indium zinc oxide (amorphous, 1 In per 3 Zn), O atom (bonded to 4 Zn; 3.52 Å from the defect) at interstitial H (charge -1; as a hydroxyl; nearest metals Zn at 2.2 Å, Zn at 2.4 Å, Zn at 2.4 Å, Zn at 2.4 Å and Zn at 2.4 Å) by r²SCAN (remark: not checked against measurements; a learned potential made the glass; it may ionize in a larger cell; metals trap two of the electrons, and in HSE06 such forms are almost never as stable as charge +1; without the cell's charged background, about 0.2 eV higher per unit of positive charge; with the core hole its sign may differ) → initial-state O 1s binding-energy shift (relative to its element's mean in the defect-free film) 0.28 eV, initial-state O 1s binding-energy shift (relative to the same atom without the defect) -0.09 eV
aqueous Ge(OGeH3)(OH)2-OGeH3 + HF reaction (Ge–O cleavage, GeO2 cluster model), 3 added explicit waters, c(etchant) = 1 mol/L, along the associative path by ωB97M-V/SMD//B3LYP-D4 (remark: this method missed its lab check) → Gibbs energy of the reactant complex relative to the separated reactants (25 °C) 15.0 kJ/mol, Gibbs energy of the first transition state relative to the separated reactants (Ge-F forms and 2 H transfers, 25 °C) 42.2 kJ/mol, Gibbs energy of the first intermediate relative to the separated reactants (adduct, 25 °C) 19.7 kJ/mol, Gibbs energy of the second transition state relative to the separated reactants (H transfer, 25 °C) 24.1 kJ/mol, Gibbs energy of the second intermediate relative to the separated reactants (adduct, 25 °C) 6.9 kJ/mol, Gibbs energy of the third transition state relative to the separated reactants (Ge-O breaks, 25 °C) 25.4 kJ/mol
In_6 cluster on the clean MgO(100) surface, lowest-energy structure lying parallel to the surface by r2SCAN+rVV10 → shortest In-In distance within the cluster 2.92 Å, shortest distance to a surface O atom 2.48 Å, net Bader charge on the cluster -0.25 e, net Hirshfeld spin moment on the cluster 0.0 μB, adhesion energy against the free cluster frozen in this shape (positive if bound) 3.44 eV
Al(CH3CH(CH3)O)(CH3) adsorbate on a γ-TiAl(110) slab with a terminating Al layer by optB88-vdW//rev-vdW-DF2 (remark: the same calculation in rev-vdW-DF2 missed its lab check) → formation energy (against Al(s), CH4(g), H2O(g) and H2(g)) -0.09 eV
pair of neutral Mg and Tl atoms in vacuum, lowest-energy electronic solution found by scalar-relativistic r2SCAN → energy of the next electron configuration found above the lowest (2.4 Å apart) 0.91 eV, energy of the next electron configuration found above the lowest (2.6 Å apart) 0.68 eV, energy of the next electron configuration found above the lowest (2.8 Å apart) 0.46 eV
gas-phase reaction SiH3OCH(CH2N(CH3)2)(CH3) → CH3N(CH2)CH3 + SiH3OCHCH3 by a collision-limit estimate on CCSD(T)//PBE0-D3(BJ) with Lindemann falloff (remark: not checked against measurements) → log10 of an upper bound on the rate constant in s⁻¹ (300 °C, in 100 Pa of N2) -9.0
CuAl2 (I4/mcm) by RPBE + defect scattering theory (remark: not checked against measurements) → residual resistivity per at.% of excess Cu (dilute limit, with Cu on Al's site as the compensating defect) 2.19 μΩ cm, residual resistivity per at.% of excess Al (dilute limit, with Al on Cu's site as the compensating defect) 1.13 μΩ cm
indium zinc oxide (amorphous, 2 In per 1 Zn), O atom (bonded to 2 In and 2 Zn at 1.94 to 2.33 Å), melt-quench model no. 1, without defects by LAK on r2SCAN geometries (remark: such values missed their lab check; a learned potential made the glass) → quadrupole coupling C_Q of ¹⁷O 2.32 MHz
gaseous ZrCl2(NEt2), name: dichloro(diethylamido)zirconium by ωB97X-D3(BJ) → zero-point energy 3.854 eV
TiN (100), bare, reaction [C4H9S]* + SiH2I2 → I* + [C4H9S]SiH2I at a full inhibitor layer of butanethiol (bound by BuSH → C4H9S* + ½ H2; 5.6 per nm²), surface cell area 1.78 nm² by optB88-vdW//r2SCAN+rVV10 (remark: not checked against measurements; a higher saddle may lie on the way; an unconfirmed saddle; other bonds change too; the reference layer relaxed to a lower form) → transition-state energy (relative to the separated reactants) 1.37 eV, activation barrier (from the adsorbed state) 1.77 eV
charge-compensated Ca-doped tetragonal HfO2 (P42/nmc) with Ca on 3.12% of cation sites and vacancies on 1.56% of O sites, epitaxially strained to the (001) plane of the polar phase at 0% biaxial strain, in its own lowest-energy orientation, single Hf31CaO63 SQS by HSE06 on r2SCAN+rVV10 geometries (remark: not checked against measurements) → computed band gap (counting any defect levels) 5.80 eV
Cu substituting for Al at the Σ3 (112)[1-10] symmetric tilt grain boundary in RuAl with the CsCl structure, most open Al substitutional site, solute coverage 1/0.87 nm⁻² by r²SCAN (remark: not checked against measurements; the host has moments that may be an artifact; the solute has traded sites with a host atom; the solute relaxes over 1 Å off that site) → segregation energy from a substitutional site in bulk RuAl (negative if bound) -1.09 eV
a-InGaZnO (In:Ga:Zn = 2:2:1), O atom (bonded to 1 In, 1 Ga and 1 Zn at 1.84 to 2.06 Å), melt-quench model no. 6, without defects by r²SCAN (remark: such values missed their lab check; a learned potential made the glass) → quadrupole coupling C_Q of ¹⁷O 4.77 MHz, field-gradient asymmetry η 0.56
dissociation of adsorbed MoO(OH)Br2 into MoO2Br2* and H* on Si-terminated Mo3Si(110) by harmonic transition-state theory on rev-vdW-DF2 (remark: this method missed its lab check on barriers) → log10 of the forward rate constant in s⁻¹ (200 °C) 2.3, log10 of the forward rate constant in s⁻¹ (300 °C) 4.2, log10 of the forward rate constant in s⁻¹ (400 °C) 5.6, log10 of the backward rate constant in s⁻¹ (300 °C, per site at unit coverages) 3.2
4H-silicon carbide (P63mc, hexagonal), Ni_i center, 4H polytype, charge +1, spin 1/2, about Cs symmetry, nucleus: Si with 4 C at 1.85 to 2.00 Å and 1 Ni at 2.26 Å, 2.26 Å from the atom with the most spin by r2SCAN on HSE06 geometries → net spin on the atom (in its Voronoi cell) 0.019 electrons
2H-MoSe2 (P63/mmc) with Ta on 2% of the Mo sites (3.2×10²⁰ cm⁻³), bulk layered crystal, periodic array of neutral dopants, at the undoped r2SCAN+rVV10 lattice, no spin-orbit coupling by TASK on r2SCAN+rVV10 geometries (remark: the same calculation in HSE06 missed its lab check) → optical effective mass of the holes 0.947 m_e, unscreened plasma energy 0.686 eV